* yttrium disilicate (P43212, No. 96): HSE06 crystal density 4.300 g/cm³, mean nearest-neighbour distance 1.732 Å, length of lattice vector a 6.643 Å, unit-cell edge length c 12.11 Å, average distance from Si to its 4 nearest neighbors 1.636 Å; vs lab value: Y2Si2O7 (phase not stated): density = 4.06 g/cm³
* ZnYIn (P-62m, No. 189): r2SCAN crystal density 6.714 g/cm³, mean nearest-neighbour distance 2.852 Å, length of lattice vector a 7.247 Å, unit-cell edge length c 4.390 Å, average distance from In to its 12 nearest neighbors 3.151 Å
* BaBi2O4 (C2/m): r²SCAN+D3(BJ) crystal density 7.751 g/cm³, mean nearest-neighbour distance 2.153 Å, length of lattice vector a 19.61 Å, lattice parameter b 4.432 Å, unit-cell edge length c 6.107 Å, cell angle beta (conventional cell) 91.73 degrees
* Cd4Zr3ScBi4 (I-42m): r2SCAN crystal density 8.711 g/cm³, mean nearest-neighbour distance 3.040 Å, length of lattice vector a 6.509 Å, unit-cell edge length c 14.44 Å, average distance from Sc to its 12 nearest neighbors 3.164 Å, average distance from Zr to its 12 nearest neighbors 3.165 Å
* TiTaNbMn3 (I4/mmm): PBEsol crystal density 9.990 g/cm³, mean nearest-neighbour distance 2.591 Å, length of lattice vector a 4.244 Å, unit-cell edge length c 17.96 Å, average distance from Nb to its 8 nearest neighbors 2.602 Å, average distance from Ta to its 8 nearest neighbors 2.602 Å
* Ag8Rh (I4/mmm, No. 139): r2SCAN crystal density 10.57 g/cm³, mean nearest-neighbour distance 2.836 Å, length of lattice vector a 8.602 Å, unit-cell edge length c 4.101 Å, average distance from Ag to its 12 nearest neighbors 2.881 Å
* Y2TaBiO8 (I-4m2): HSE06 crystal density 6.396 g/cm³, mean nearest-neighbour distance 1.970 Å, length of lattice vector a 7.281 Å, unit-cell edge length c 6.815 Å, average distance from Bi to its 4 nearest neighbors 1.969 Å, average distance from Ta to its 4 nearest neighbors 1.846 Å
* A15 PbNb3: r2SCAN crystal density 10.53 g/cm³, mean nearest-neighbour distance 2.754 Å, length of lattice vector a 5.351 Å, average distance from Pb to its 12 nearest neighbors 2.991 Å; vs lab value: a = 5.27 Å (Cr3Si type)
* Zr8C2SO (C2/m, No. 12): r2SCAN crystal density 6.251 g/cm³, mean nearest-neighbour distance 2.334 Å, length of lattice vector a 10.78 Å, lattice parameter b 6.720 Å, unit-cell edge length c 7.904 Å, cell angle beta (conventional cell) 132.0 degrees
* Al4Pt5PdCa2 (Cmmm, No. 65): r2SCAN crystal density 9.964 g/cm³, mean nearest-neighbour distance 2.646 Å, length of lattice vector a 5.600 Å, lattice parameter b 9.701 Å, unit-cell edge length c 7.792 Å, average distance from Pt to its 8 nearest neighbors 2.665 Å